With WC, we obtain for cubic BrCl₃Li₄ (Pm3̄m) (remark: doubtful: it includes the strain energy of another functional's geometry) an energy of mixing from LiCl and LiBr in the Fm-3m structure of 12.21 meV/atom.